DFT results

| Compound | Case | Functional | Remark | Isotropic hyperfine interaction constant of the ¹⁷O nucleus [MHz] | Oxygen-17 principal hyperfine parameter A of smallest magnitude [MHz] | ¹⁷O hyperfine coupling Ayy (intermediate-magnitude principal value) [MHz] | Largest-magnitude ¹⁷O A-tensor principal component [MHz] |
|---|---|---|---|---|---|---|---|
| low-density a-InGaZnO4 (ρ = 5.53 g/cm³) | O atom (neighbours Ga at 1.82 Å (which has 3 O), Zn at 1.89 Å (4 O), Zn at 1.97 Å (4 O); 3.32 Å from the defect) at an O vacancy (charge +1; the missing O was bonded to 2 In and 1 Ga; nearest metals In at 2.0 Å, Ga at 2.0 Å, In at 2.7 Å, Ga at 2.9 Å and Zn at 3.3 Å) | r²SCAN | not checked against measurements; a learned potential made the glass; this form is never the stable one in HSE06 | -35.9 | -22.8 | -23.4 | -61.6 |
| amorphous ternary oxide containing indium and zinc in a mole ratio of 1 to 3 | O atom (neighbours In at 2.15 Å (which has 5 O), In at 2.21 Å (5 O), In at 2.23 Å (6 O), In at 2.24 Å (6 O); 3.13 Å from the defect) at an O vacancy (charge +1; the missing O was bonded to 2 In and 2 Zn; nearest metals Zn at 1.8 Å, In at 2.1 Å, Zn at 2.2 Å, In at 2.9 Å and Zn at 3.0 Å) | HSE06 on r²SCAN geometries | not checked against measurements; a learned potential made the glass; it may ionize in a larger cell; this form is never the stable one in HSE06 | -61.4 | -50.8 | -51.2 | -82.1 |
| amorphous Ga-Zn oxide (Ga:Zn = 2:1) | O atom (neighbours Ga at 1.88 Å (which has 4 O), Ga at 1.91 Å (3 O), Ga at 1.94 Å (5 O); 2.55 Å from the defect) at an O vacancy (charge +1; the missing O was bonded to 2 Ga and 1 Zn; nearest metals Ga at 1.5 Å, Zn at 2.3 Å, Ga at 2.4 Å, Ga at 3.0 Å and Ga at 3.1 Å) | r²SCAN | not checked against measurements; a learned potential made the glass; this form is never the stable one in HSE06 | -89.0 | -76.0 | -76.0 | -114 |
| amorphous ternary oxide containing indium and gallium in a mole ratio of 1 to 2 | O atom (neighbours Ga at 1.88 Å (which has 4 O), Ga at 2.08 Å (5 O), In at 2.22 Å (5 O), In at 2.35 Å (6 O); 2.41 Å from the defect) at an O vacancy (charge +1; the missing O was bonded to 1 In and 2 Ga; nearest metals Ga at 1.5 Å, Ga at 1.9 Å, In at 2.4 Å, Ga at 3.5 Å and Ga at 3.5 Å) | r²SCAN | not checked against measurements; a learned potential made the glass; this form is never the stable one in HSE06 | -40.7 | -28.0 | -28.3 | -65.8 |
| amorphous indium gallium zinc oxide with an atomic ratio of In:Ga:Zn = 3:2:1 | O atom (neighbours Ga at 1.92 Å (which has 3 O), In at 2.16 Å (5 O), Zn at 2.19 Å (5 O), In at 2.32 Å (6 O); 3.04 Å from the defect) at an O vacancy holding one H (charge 0; as H on metal; the missing O was bonded to 2 In, 1 Ga and 1 Zn; nearest metals Ga at 1.9 Å, In at 2.4 Å, Zn at 2.5 Å, In at 2.6 Å and In at 3.6 Å) | r²SCAN | not checked against measurements; a learned potential made the glass; it may ionize in a larger cell; this form is never the stable one in HSE06 | -38.8 | -30.9 | -31.5 | -54.1 |
| amorphous indium gallium zinc oxide with an atomic ratio of In:Ga:Zn = 1:1:2 | O atom (neighbours Ga at 1.87 Å (which has 4 O), Zn at 1.94 Å (4 O), In at 2.07 Å (3 O); 3.43 Å from the defect) at an O vacancy (charge +1; the missing O was bonded to 1 In, 1 Ga and 2 Zn; nearest metals In at 1.6 Å, Zn at 2.3 Å, Zn at 2.5 Å, Ga at 2.7 Å and Zn at 3.5 Å) | HSE06 on r²SCAN geometries | not checked against measurements; a learned potential made the glass; this form is never the stable one in HSE06 | -27.9 | -15.1 | -15.4 | -53.2 |
| amorphous indium gallium zinc oxide with an atomic ratio of In:Ga:Zn = 1:2:1 | O atom (neighbours Ga at 1.82 Å (which has 4 O), In at 2.11 Å (5 O), In at 2.14 Å (4 O); 3.98 Å from the defect) at an O vacancy holding one H (charge 0; as H on metal; the missing O was bonded to 1 In, 1 Ga and 1 Zn; nearest metals Ga at 1.8 Å, In at 2.1 Å, Zn at 2.5 Å, Ga at 2.9 Å and Zn at 3.1 Å) | HSE06 on r²SCAN geometries | not checked against measurements; a learned potential made the glass; it may ionize in a larger cell; this form is never the stable one in HSE06 | -111 | -102 | -103 | -129 |
| amorphous ternary oxide containing gallium and zinc in a mole ratio of 1 to 2 | O atom (neighbours Ga at 1.80 Å (which has 3 O), Zn at 1.87 Å (4 O), Zn at 1.91 Å (4 O); 2.91 Å from the defect) at an O vacancy (charge +1; the missing O was bonded to 2 Ga and 1 Zn; nearest metals Ga at 1.7 Å, Zn at 1.9 Å, Zn at 2.5 Å, Ga at 3.2 Å and Zn at 3.6 Å) | LAK on r²SCAN geometries | not checked against measurements; a learned potential made the glass; this form is never the stable one in HSE06 | -39.9 | -28.9 | -29.3 | -61.4 |
| amorphous In-Zn oxide (In:Zn = 1:2) | O atom (neighbours Zn at 2.04 Å (which has 4 O), In at 2.13 Å (4 O), In at 2.22 Å (6 O), In at 2.31 Å (6 O); 2.98 Å from the defect) at an O vacancy (charge +1; the missing O was bonded to 4 In; nearest metals In at 1.9 Å, In at 2.1 Å, In at 2.5 Å, Zn at 2.9 Å and In at 2.9 Å) | HSE06 on r²SCAN geometries | not checked against measurements; a learned potential made the glass; it may ionize in a larger cell; this form is never the stable one in HSE06 | -67.2 | -53.5 | -54.2 | -93.9 |
| amorphous indium gallium zinc oxide with an atomic ratio of In:Ga:Zn = 1:3:6 | O atom (neighbours Ga at 1.85 Å (which has 4 O), Zn at 1.89 Å (2 O), Zn at 1.90 Å (4 O); 3.25 Å from the defect) at an O vacancy holding one H (charge 0; as H on metal; the missing O was bonded to 1 Ga and 3 Zn; nearest metals Zn at 1.6 Å, Zn at 1.7 Å, Zn at 1.8 Å, Zn at 3.5 Å and Zn at 3.5 Å) | r²SCAN | not checked against measurements; a learned potential made the glass; this form is never the stable one in HSE06 | -50.7 | -41.7 | -42.3 | -68.2 |
| amorphous ternary oxide containing gallium and zinc in a mole ratio of 1 to 5 | O atom (neighbours Zn at 1.91 Å (which has 3 O), Zn at 1.93 Å (3 O), Zn at 2.01 Å (3 O), Zn at 2.03 Å (4 O); 2.99 Å from the defect) at an O vacancy (charge +1; the missing O was bonded to 5 Zn; nearest metals Zn at 2.2 Å, Zn at 2.2 Å, Zn at 2.3 Å, Zn at 2.4 Å and Zn at 2.7 Å) | r²SCAN | not checked against measurements; a learned potential made the glass; it may ionize in a larger cell; this form is never the stable one in HSE06 | -83.0 | -75.0 | -75.0 | -99.0 |
| amorphous indium gallium zinc oxide with an atomic ratio of In:Ga:Zn = 3:1:2 | O atom (neighbours In at 2.08 Å (which has 5 O), In at 2.08 Å (4 O), In at 2.18 Å (5 O); 3.31 Å from the defect) at an O vacancy (charge +1; the missing O was bonded to 2 In and 1 Ga; nearest metals In at 1.9 Å, In at 2.1 Å, Ga at 2.3 Å, In at 3.3 Å and In at 3.7 Å) | r²SCAN | not checked against measurements; a learned potential made the glass; it may ionize in a larger cell; this form is never the stable one in HSE06 | -37.3 | -26.5 | -26.9 | -58.7 |